DD-r2SCANH with spin-orbit coupling gives KBaBiO$_{4}$ (potassium barium bismuth oxide) (I4mm, tetragonal) an excess of the least direct gap over the band gap by DD-r2SCANH of 0.39 eV.

DD-r2SCANH gives LiBO2 (I-42d) an excess of the least direct gap over the band gap by DD-r2SCANH of 0.05 eV.

DD-r2SCANH predicts that Ti(HPO$_{3}$)$_{2}$ (P-3, trigonal) has an excess of the least direct gap over the band gap by DD-r2SCANH of 0.06 eV.

DD-r2SCANH with spin-orbit coupling predicts that rubidium magnesium chloride (RbMgCl$_{3}$) (Pm-3m, cubic) has an excess of the least direct gap over the band gap by DD-r2SCANH of 0.38 eV.

DD-r2SCANH with spin-orbit coupling gives ordered ZnTe$_{0.2}$Se$_{0.8}$ (R3m, rhombohedral) an excess of the least direct gap over the band gap by DD-r2SCANH of 0.00 eV.

DD-r2SCANH with spin-orbit coupling gives CoIrCl$_{6}$ (cobalt iridium chloride) (C2/c, monoclinic) an excess of the least direct gap over the band gap by DD-r2SCANH of 0.02 eV.

DD-r2SCANH gives Ca$_{2}$BeF$_{6}$ (calcium beryllium fluoride) (C2/c, monoclinic) an excess of the least direct gap over the band gap by DD-r2SCANH of 0.11 eV.

DD-r2SCANH with spin-orbit coupling predicts that SrYSi$_{4}$N$_{7}$ (P6$_{3}$mc, hexagonal) has an excess of the least direct gap over the band gap by DD-r2SCANH of 0.16 eV.

DD-r2SCANH with spin-orbit coupling predicts that Cs2Mg2(SO4)3 (P3) has an excess of the least direct gap over the band gap by DD-r2SCANH of 0.01 eV.

DD-r2SCANH with spin-orbit coupling predicts that Cs2PtF6 (Fm-3m) has an excess of the least direct gap over the band gap by DD-r2SCANH of 0.03 eV.

DD-r2SCANH with spin-orbit coupling gives UWO6 (R-3) an excess of the least direct gap over the band gap by DD-r2SCANH of 0.20 eV.

DD-r2SCANH with spin-orbit coupling gives SrSiN$_{2}$ (P2$_{1}$/c, monoclinic) an excess of the least direct gap over the band gap by DD-r2SCANH of 0.15 eV.

DD-r2SCANH with spin-orbit coupling predicts that BaLa$_{2}$O$_{2}$F$_{4}$ (I4/mmm, tetragonal) has an excess of the least direct gap over the band gap by DD-r2SCANH of 0.24 eV.

DD-r2SCANH with spin-orbit coupling predicts that SrSbF5 (Pbcm) has an excess of the least direct gap over the band gap by DD-r2SCANH of 0.21 eV.

DD-r2SCANH with spin-orbit coupling gives CdAlCl$_{4}$ (cadmium aluminum chloride) (P-1, triclinic) an excess of the least direct gap over the band gap by DD-r2SCANH of 0.30 eV.

DD-r2SCANH with spin-orbit coupling predicts that BiMgVO$_{5}$ (bismuth magnesium vanadium oxide) (P2$_{1}$/c, monoclinic) has an excess of the least direct gap over the band gap by DD-r2SCANH of 0.05 eV.

DD-r2SCANH with spin-orbit coupling predicts that LiYTiO$_{4}$ (lithium yttrium titanium oxide) (Pnma, orthorhombic) has an excess of the least direct gap over the band gap by DD-r2SCANH of 0.08 eV.

DD-r2SCANH with spin-orbit coupling gives LuScO2Cl2 (P2/m) an excess of the least direct gap over the band gap by DD-r2SCANH of 0.27 eV.

DD-r2SCANH with spin-orbit coupling predicts that RbVO$_{2}$(IO$_{3}$)$_{2}$ (P-1, triclinic) has an excess of the least direct gap over the band gap by DD-r2SCANH of 0.04 eV.

DD-r2SCANH with spin-orbit coupling predicts that Tl$_{2}$ZnSe$_{4}$ (thallium zinc selenide) (P1, triclinic) has an excess of the least direct gap over the band gap by DD-r2SCANH of 0.34 eV.

DD-r2SCANH with spin-orbit coupling predicts that lithium tetrachlorogallate (LiGaCl$_{4}$) (P2$_{1}$/c, monoclinic) has an excess of the least direct gap over the band gap by DD-r2SCANH of 0.00 eV.

DD-r2SCANH with spin-orbit coupling gives rubidium aluminum tungstate (RbAlW$_{2}$O$_{8}$) (P-3m1, trigonal) an excess of the least direct gap over the band gap by DD-r2SCANH of 0.00 eV.

DD-r2SCANH with spin-orbit coupling predicts that TlGaF4 (C2/c) has an excess of the least direct gap over the band gap by DD-r2SCANH of 0.00 eV.

DD-r2SCANH with spin-orbit coupling predicts that Rb$_{2}$PdF$_{6}$ (rubidium palladium fluoride) (Fm-3m, cubic) has an excess of the least direct gap over the band gap by DD-r2SCANH of 0.00 eV.

DD-r2SCANH with spin-orbit coupling predicts that Li2RaBaH6 (P4/mmm) has an excess of the least direct gap over the band gap by DD-r2SCANH of 0.57 eV.

DD-r2SCANH gives LiSi$_{8}$BO$_{18}$ (P1, triclinic) an excess of the least direct gap over the band gap by DD-r2SCANH of 0.02 eV.

DD-r2SCANH with spin-orbit coupling gives La3WO6Cl3 (P63/m) an excess of the least direct gap over the band gap by DD-r2SCANH of 0.01 eV.

DD-r2SCANH with spin-orbit coupling predicts that LuAP (LuAlO$_{3}$) (Pnma, orthorhombic) has an excess of the least direct gap over the band gap by DD-r2SCANH of 0.00 eV.